At the DFT-HSE06 level, a substitutional palladium impurity at the hafnium site in monoclinic HfO2 [P21/c] (charge +1, spin 1/2, about C1 symmetry, nucleus: O with 1 Pd at 2.01 Å and 2 Hf at 2.32 to 2.33 Å, with the most spin) shows a principal component of A(¹⁷O) with the smallest absolute value of 63.3 MHz, a ¹⁷O principal hyperfine coupling constant (middle by magnitude) of 74.1 MHz, a ¹⁷O A-tensor eigenvalue of largest magnitude of -310 MHz and a core correction A1c to the ¹⁷O Fermi-contact hyperfine coupling of 112 MHz.
According to DFT-HSE06, the tantalum-vacancy pair (Ta_{Sn}–Vac_{Sn}) in rutile SnO2 (charge -2, spin 1/2, about C1 symmetry, nucleus: O with 3 Sn at 2.07 to 2.08 Å, 2.63 Å from the atom with the most spin) has a principal component of A(¹⁷O) with the smallest absolute value of -1.05 MHz, a ¹⁷O principal hyperfine coupling constant (middle by magnitude) of -1.75 MHz, a ¹⁷O A-tensor eigenvalue of largest magnitude of -35.0 MHz and a core correction A1c to the ¹⁷O Fermi-contact hyperfine coupling of 9.11 MHz.
At the DFT-HSE06 level, the aluminum-fluorine pair (Al_{Ti}–F_{O}) in tetragonal SrTiO3 [I4/mcm] (charge +1, spin 1/2, on the O site with 4 Sr and 2 Ti at a mean 2.49 Å, about C1 symmetry, nucleus: O with 2 Ti at 1.94 to 1.99 Å and 3 Sr at 2.62 to 2.83 Å, 2.83 Å from the atom with the most spin) (remark: some of the distortion may be the host's own) shows a principal component of A(¹⁷O) with the smallest absolute value of -0.50 MHz, a ¹⁷O principal hyperfine coupling constant (middle by magnitude) of -0.53 MHz, a ¹⁷O A-tensor eigenvalue of largest magnitude of -17.0 MHz and a core correction A1c to the ¹⁷O Fermi-contact hyperfine coupling of 4.71 MHz.
According to DFT-HSE06, the aluminum-lanthanum pair (Al_{Hf}–La_{Zr}) in HfZrO4 [Pc] (polar orthorhombic phase, Hf and Zr in alternate (001) planes, charge -1, spin 1/2, about C1 symmetry, nucleus: O with 1 Hf at 2.11 Å, 1 O at 2.11 Å and 2 Zr at 2.14 to 2.18 Å, 2.11 Å from the atom with the most spin) (remark: this charge is never the stable one) has a principal component of A(¹⁷O) with the smallest absolute value of 1.77 MHz, a ¹⁷O principal hyperfine coupling constant (middle by magnitude) of 2.84 MHz, a ¹⁷O A-tensor eigenvalue of largest magnitude of -228 MHz and a core correction A1c to the ¹⁷O Fermi-contact hyperfine coupling of 65.8 MHz.